Q: What does r2SCAN+rVV10 give for GaMgTm (P-62m) (remark: 4f levels left out)?
A: The theoretical energy band gap is 0.0 eV.

Task: estimate the HSEsol result for PbNaRbO3 (Cmcm).
Answer: theoretical energy band gap 2.6 eV

Q: What does evGW0 give for gahnite (zinc aluminate)?
A: The theoretical energy band gap is 7.6 eV.

Task: estimate the HSE06 with spin-orbit coupling result for TiTe3 (P21/m).
Answer: theoretical energy band gap 0.0 eV

Task: estimate the HSE06 hybrid DFT result for WSrN3 (P2_1/c).
Answer: theoretical energy band gap 2.2 eV

Task: estimate the HSE06 hybrid DFT result for potassium tetraborate (K2B4O7) (P-1).
Answer: theoretical energy band gap 6.6 eV

Q: What does r2SCAN meta-GGA give for Pb4LiCs3 (Cmcm)?
A: The theoretical energy band gap is 0.6 eV.

Q: What does HSE06 hybrid DFT give for Cd2CaAs2 (P-3m1)?
A: The theoretical energy band gap is 1.0 eV.

Task: estimate the r2SCAN meta-GGA result for Fe3MnZr2 (P6_3/mmc).
Answer: theoretical energy band gap 0.0 eV

Q: What does HSE06 hybrid DFT give for BaBePO4F (Cc)?
A: The theoretical energy band gap is 8.1 eV.

Task: estimate the HSE06 hybrid DFT result for IrZrAs (Pnma).
Answer: theoretical energy band gap 0.0 eV

Task: estimate the r2SCAN meta-GGA result for CsLaCdTe3 (Cmcm).
Answer: theoretical energy band gap 2.2 eV